Simulation summary

* ordered RbTe<sub>0.75</sub>Se<sub>0.25</sub> (space group Pm), -3% biaxial strain in the (001) plane: DFT (r2SCAN) CBM effective mass 0.95 m₀
* Li2 Se1 Ta2 Te3 (space group P3m1), at 4 GPa: WC CBM effective mass 0.41 m₀
* Al2 Ba1 O6 Zr1 (space group P4/mmm): DFT-PBEsol CBM effective mass 0.58 m₀
* Ba3CaSe4 (space group P4/mmm): DFT-PBEsol CBM effective mass 0.41 m₀
* C<sub>3</sub>H<sub>6</sub>N<sub>8</sub> (space group P-1): DFT (LDA) (remark: doubtful) CBM effective mass 4.41 m₀
* PtZr3S6Se2 (space group R-3m): LAK CBM effective mass 0.47 m₀
* Pb2Cd6S7Se (space group P3m1): DFT-PBEsol CBM effective mass 0.29 m₀
* Se3 Y2 (space group R-3): GLLB-SC CBM effective mass 0.82 m₀
* Cs2 O2 Pd1 (space group Immm): DFT (r2SCAN) CBM effective mass 1.25 m₀
* ordered Sn<sub>0.1</sub>Ge<sub>0.3</sub>Si<sub>0.6</sub> (space group R3m): rSCAN (remark: doubtful: the gap is so narrow that the bands may be inverted) CBM effective mass 0.28 m₀
* La2 Li1 O6 Ta1 (space group P2<sub>1</sub>/c), at 6 GPa: DFT (r2SCAN) CBM effective mass 1.95 m₀
* ZrPt2Se6 (space group C2/m), -1.2% biaxial strain in the (001) plane: r2SCAN+D3(BJ) (remark: doubtful) CBM effective mass 0.57 m₀
* As2 C2 F12 N2 Te4 (space group P2<sub>1</sub>/c), at 4 GPa: BEEF-vdW CBM effective mass 1.30 m₀
* ordered Cs<sub>1.5</sub>Rb<sub>0.5</sub>O (space group P-4m2): optB88-vdW CBM effective mass 0.34 m₀
* ordered Al<sub>0.5</sub>Ga<sub>0.5</sub>N (space group P3m1), -2.4% uniaxial strain along [11-20]: DFT-PBEsol CBM effective mass 0.24 m₀
* N1 O3 Sr2 Ta1 (space group Immm), at 2 GPa: DFT (r2SCAN) (remark: doubtful) CBM effective mass 0.28 m₀
* Br4 Cs1 F2 K1 V1 (space group I-4m2), on the lattice of CsRbVF2Br4: DFT-PBEsol (remark: doubtful) CBM effective mass 7.86 m₀
* CuGaCl4 (space group I-4): hybrid DFT (HSE06) CBM effective mass 0.53 m₀
* Ge1 O5 Sc2 (space group C2/c), -1% uniaxial strain along [010]: AM05 CBM effective mass 1.12 m₀
* Al3N2As (space group Cmc21): TM CBM effective mass 0.34 m₀
* B4 Mg1 (space group Pnma): GLLB-SC CBM effective mass 0.47 m₀
* S1 Sn1 (space group P2<sub>1</sub>/m): r2SCAN-L CBM effective mass 0.25 m₀ [experimental value: S1 Sn1 (orthorhombic, Pnma): electron mass 0.45 m_e (density-of-states)]
* ordered Mg<sub>0.6</sub>Cd<sub>0.4</sub>S (space group R3m): EV93 CBM effective mass 0.24 m₀
* SrAgAuSiTe3Se (space group P1): hybrid DFT (HSE06) CBM effective mass 0.43 m₀
* Bi1 O2 (space group C2/c), +1.5% biaxial strain in the (100) plane: optB88-vdW CBM effective mass 0.85 m₀
* Br6 Rb2 Se1 (space group Fm-3m), on the lattice of Rb2SeCl6: DFT-PBEsol CBM effective mass 0.24 m₀
* C<sub>10</sub>H<sub>10</sub>F<sub>4</sub>N<sub>2</sub>Zn (space group P2<sub>1</sub>/c): r2SCAN+D3(BJ) CBM effective mass 2.58 m₀
* Al1 N1, +2.25% shear strain between [11-20] and [1-100]: GLLB-SC CBM effective mass 0.32 m₀
* Ag1 Se8 Y5 (space group I-4): DFT (r2SCAN) CBM effective mass 1.02 m₀
* Al2 Mg1 O6 Pb1 (space group R3): DFT (r2SCAN) CBM effective mass 0.38 m₀
* Be5 Cd3 S4 Se4 (space group P3m1), at 16 GPa: DFT-PBEsol (remark: doubtful: the gap is so narrow that the bands may be inverted) CBM effective mass 0.17 m₀
* MgCd2HgS4 (space group I-42m): vdW-DF3-opt2 CBM effective mass 0.13 m₀